First-principles data

At the AFQMC on the volume (against r2SCAN) level, K3AlF6 in Fm-3m shows an AFQMC volume correction of -0.6 %. At the r2SCAN meta-GGA level, Ca2NdRuO6 in Pc shows a mean atomic volume of 13.0 Å^3/atom. At the r2SCAN meta-GGA level, Zr<sub>3</sub>YN<sub>4</sub> in R-3m, #166 shows a density ρ of 6.90 g/cm³, an energy above the convex hull of competing phases of 13 meV atom⁻¹, an E<sub>coh</sub> per atom of 6.99 eV atom⁻¹ and a density of states at the Fermi level of 0.29 per eV per atom. According to HSE06 hybrid DFT, zircon-type CrLuO<sub>4</sub> has a maximum local magnetic moment of 0.77 μ_B, a μ<sub>0M</sub> of 0.00 T and an energy of the lowest non-ferromagnetic order relative to the ferromagnetic state of -2 meV per magnetic atom. At the r2SCAN meta-GGA level, Ga<sub>3</sub>PdY<sub>4</sub> in Pmm2, #25 shows an E<sub>f</sub> of -0.76 eV atom⁻¹. According to r2SCAN meta-GGA, Be<sub>2</sub>PN<sub>3</sub> in Cmc2<sub>1</sub>, #36 has a mean atomic volume of 7.8 Å^3/atom. According to r2SCAN+rVV10, the (100) surface of SeI3 in C2/m has a surface formation energy of 0.14 J/m². According to r2SCAN meta-GGA, Al<sub>4</sub>GaFe<sub>5</sub> in P4/mmm, #123 has an E<sub>f</sub> of -0.22 eV atom⁻¹. At the r2SCAN+rVV10 level, spinel Ga<sub>2</sub>ZnO<sub>4</sub> in Fd-3m, #227 shows a calculated VBM–CBM gap of 3.24 eV. According to r2SCAN+rVV10, InTlSe<sub>2</sub> in R-3m, #166 has a shear modulus of elasticity of 23 GPa and an elastic modulus of 59 GPa. At the r2SCAN meta-GGA level, Mn2CoAl in F-43m shows a density ρ of 6.54 g/cm³, an energy above the convex hull of competing phases of 29 meV atom⁻¹, an E<sub>coh</sub> per atom of 3.98 eV atom⁻¹ and a density of states at the Fermi level of 0.22 per eV per atom. At the r2SCAN meta-GGA level, Zn2VO4 in Imma shows a compression modulus of 182 GPa. At the r2SCAN+U level, Ti<sub>4</sub>O<sub>7</sub> in P1, #1 shows a magnetic moment per atom of 0.00 μB/atom. At the HSE06 hybrid DFT level, Ni<sub>2</sub>Gd<sub>2</sub>O<sub>5</sub> in P4/mmm, #123 shows a calculated VBM–CBM gap of 2.00 eV. According to r2SCAN meta-GGA, Ba3Ti3O6(BO3)2 in P31m (no spin) has a calculated lowest direct bandgap of 3.37 eV. At the r2SCAN+U level, Mn<sub>2</sub>LiP<sub>5</sub>O<sub>16</sub> in Pc, #7 shows a calculated lowest direct bandgap of 1.45 eV.